[transition-state theory on r2SCAN-D4//PBE0-D3(BJ)] gas-phase reaction Ti(C5Me5)(OMe)3 + HF → Ti(C5Me5)F(OMe)2 + MeOH (remark: not checked against measurements; the reactants first form a complex; the barrier from the reactants' complex may be much higher): log10 of the rate per molecule in s⁻¹ under 100 Pa of the co-reactant (200 °C) = 5.6, log10 of the rate per molecule in s⁻¹ under 100 Pa of the co-reactant (300 °C) = 5.0, log10 of the rate per molecule in s⁻¹ under 100 Pa of the co-reactant (400 °C) = 4.6
[transition-state theory on r2SCAN-D4//PBE0-D3(BJ)] gas-phase reaction TaMe5 + NH3 → TaMe4(NH2) + CH4 (remark: not checked against measurements; the barrier from the reactants' complex may be much higher): log10 of the rate per molecule in s⁻¹ under 100 Pa of the co-reactant (200 °C) = -1.3, log10 of the rate per molecule in s⁻¹ under 100 Pa of the co-reactant (300 °C) = -0.7, log10 of the rate per molecule in s⁻¹ under 100 Pa of the co-reactant (400 °C) = -0.2
[transition-state theory on ωB97M-V] gas-phase reaction InI3 + H2O → InI2(OH) + HI (remark: not checked against measurements; the saddle lies below the separated products; the barrier from the reactants' complex may be much higher): log10 of the rate per molecule in s⁻¹ under 100 Pa of the co-reactant (200 °C) = -5.4, log10 of the rate per molecule in s⁻¹ under 100 Pa of the co-reactant (300 °C) = -3.8, log10 of the rate per molecule in s⁻¹ under 100 Pa of the co-reactant (400 °C) = -2.7
[transition-state theory on CCSD(T)//PBE0-D3(BJ)] gas-phase reaction AlHMe2 + NH3 → AlMe2(NH2) + H2 (remark: not checked against measurements; the barrier from the reactants' complex may be much higher): log10 of the rate per molecule in s⁻¹ under 100 Pa of the co-reactant (200 °C) = 1.4, log10 of the rate per molecule in s⁻¹ under 100 Pa of the co-reactant (300 °C) = 1.7, log10 of the rate per molecule in s⁻¹ under 100 Pa of the co-reactant (400 °C) = 1.8
[transition-state theory on ωB97M(2)//PBE0-D3(BJ)] gas-phase reaction TiCl4 + HF → TiFCl3 + HCl (remark: not checked against measurements; the barrier from the reactants' complex may be much higher): log10 of the rate per molecule in s⁻¹ under 100 Pa of the co-reactant (200 °C) = -0.8, log10 of the rate per molecule in s⁻¹ under 100 Pa of the co-reactant (300 °C) = -0.1, log10 of the rate per molecule in s⁻¹ under 100 Pa of the co-reactant (400 °C) = 0.5
[transition-state theory on ωB97M(2)//PBE0-D3(BJ)] gas-phase reaction WO2Cl2 + HF → WO2FCl + HCl (remark: not checked against measurements; the barrier from the reactants' complex may be much higher): log10 of the rate per molecule in s⁻¹ under 100 Pa of the co-reactant (200 °C) = -2.0, log10 of the rate per molecule in s⁻¹ under 100 Pa of the co-reactant (300 °C) = -1.2, log10 of the rate per molecule in s⁻¹ under 100 Pa of the co-reactant (400 °C) = -0.6
[transition-state theory on ωB97M-V//PBE0-D3(BJ)] the gas-phase reaction ZrCp2Me2 + NH3 → ZrCpMe2(NH2) + CpH (remark: not checked against measurements; the barrier from the reactants' complex may be much higher): log10 of the rate per molecule in s⁻¹ under 100 Pa of the co-reactant (200 °C) = -14.4, log10 of the rate per molecule in s⁻¹ under 100 Pa of the co-reactant (300 °C) = -11.4, log10 of the rate per molecule in s⁻¹ under 100 Pa of the co-reactant (400 °C) = -9.3
[transition-state theory on ωB97M-V//PBE0-D3(BJ)] gas-phase reaction SnMe(NMe2)3 + HF → SnMeF(NMe2)2 + HNMe2 (remark: not checked against measurements; the reactants first form a complex; the barrier from the reactants' complex may be much higher; at the collision or kT/h limit): log10 of the rate per molecule in s⁻¹ under 100 Pa of the co-reactant (400 °C) = 6.9
[transition-state theory on r2SCAN-D4//PBE0-D3(BJ)] gas-phase reaction SnCl4 + H2O → SnCl3(OH) + HCl (remark: not checked against measurements; the saddle lies below the separated products; the barrier from the reactants' complex may be much higher): log10 of the rate per molecule in s⁻¹ under 100 Pa of the co-reactant (200 °C) = -1.8, log10 of the rate per molecule in s⁻¹ under 100 Pa of the co-reactant (300 °C) = -0.9, log10 of the rate per molecule in s⁻¹ under 100 Pa of the co-reactant (400 °C) = -0.2
[transition-state theory on ωB97M-V] the gas-phase reaction Mo(NMe2)4 + HF → MoF(NMe2)3 + HNMe2 (remark: not checked against measurements; the reactants first form a complex; a lower saddle may have been missed; the barrier from the reactants' complex may be much higher): log10 of the rate per molecule in s⁻¹ under 100 Pa of the co-reactant (300 °C) = 6.4, log10 of the rate per molecule in s⁻¹ under 100 Pa of the co-reactant (400 °C) = 5.8
[transition-state theory on ωB97M-V//PBE0-D3(BJ)] gas-phase reaction GaMe3 + H2O → GaMe2(OH) + CH4 (remark: not checked against measurements; the barrier from the reactants' complex may be much higher): log10 of the rate per molecule in s⁻¹ under 100 Pa of the co-reactant (200 °C) = -2.8, log10 of the rate per molecule in s⁻¹ under 100 Pa of the co-reactant (300 °C) = -1.8, log10 of the rate per molecule in s⁻¹ under 100 Pa of the co-reactant (400 °C) = -1.1
[transition-state theory on PBE0-D3(BJ)] the gas-phase reaction YI3 + H2O → YI2(OH) + HI (remark: not checked against measurements; the saddle lies below the separated products; the reactants first form a complex; the barrier from the reactants' complex may be much higher): log10 of the rate per molecule in s⁻¹ under 100 Pa of the co-reactant (200 °C) = 4.0, log10 of the rate per molecule in s⁻¹ under 100 Pa of the co-reactant (300 °C) = 4.6, log10 of the rate per molecule in s⁻¹ under 100 Pa of the co-reactant (400 °C) = 4.9
[transition-state theory on r2SCAN-D4//PBE0-D3(BJ)] gas-phase reaction HfBr4 + H2O → HfBr3(OH) + HBr (remark: not checked against measurements; the barrier from the reactants' complex may be much higher): log10 of the rate per molecule in s⁻¹ under 100 Pa of the co-reactant (200 °C) = 2.0, log10 of the rate per molecule in s⁻¹ under 100 Pa of the co-reactant (300 °C) = 2.3, log10 of the rate per molecule in s⁻¹ under 100 Pa of the co-reactant (400 °C) = 2.5
[transition-state theory on CCSD(T)//PBE0-D3(BJ)] the gas-phase reaction MoF6 + H2O → MoF5(OH) + HF (remark: not checked against measurements; the barrier from the reactants' complex may be much higher): log10 of the rate per molecule in s⁻¹ under 100 Pa of the co-reactant (200 °C) = -4.6, log10 of the rate per molecule in s⁻¹ under 100 Pa of the co-reactant (300 °C) = -3.3, log10 of the rate per molecule in s⁻¹ under 100 Pa of the co-reactant (400 °C) = -2.4
[transition-state theory on ωB97M-V//PBE0-D3(BJ)] the gas-phase reaction TaF5 + H2O → TaF4(OH) + HF (remark: not checked against measurements; the saddle lies below the separated products; the barrier from the reactants' complex may be much higher): log10 of the rate per molecule in s⁻¹ under 100 Pa of the co-reactant (200 °C) = 2.4, log10 of the rate per molecule in s⁻¹ under 100 Pa of the co-reactant (300 °C) = 2.5, log10 of the rate per molecule in s⁻¹ under 100 Pa of the co-reactant (400 °C) = 2.6
[transition-state theory on CCSD(T)//PBE0-D3(BJ)] gas-phase reaction RuCpEt(CO)2 + HF → RuEtF(CO)2 + CpH (remark: not checked against measurements; the saddle lies below the separated products; the barrier from the reactants' complex may be much higher): log10 of the rate per molecule in s⁻¹ under 100 Pa of the co-reactant (200 °C) = -10.9, log10 of the rate per molecule in s⁻¹ under 100 Pa of the co-reactant (300 °C) = -8.6, log10 of the rate per molecule in s⁻¹ under 100 Pa of the co-reactant (400 °C) = -6.9